Computed values

We ran HSE06, corrected for spin-orbit coupling on Bi6Cu3S10I (Pnma) and found that its formation energy is -0.27 eV per atom.